DFT results

Formula; Case; Functional; Remark; Segregation energy from the eighth atomic layer to the sixth atomic layer (negative if favourable) [eV]
(001)-oriented GaAs with a clean c(4×4)α surface; neutral C atom on As's site, cell cross-section 1.28 nm² parallel to the surface; rev-vdW-DF2//r²SCAN+rVV10; "r2SCAN+rVV10 missed its lab check; may include the trapping of the dopant's carrier"; 0.01